When gallium hopping between interstitial positions in zirconium diboride in P6/mmm, hexagonal is calculated with RPBE on r2SCAN geometries (remark: not checked against measurements; may not be converged with the cell's size; a lower path may be missing), the solution energy at the highest saddle (against bulk Ga) is 12.39 eV.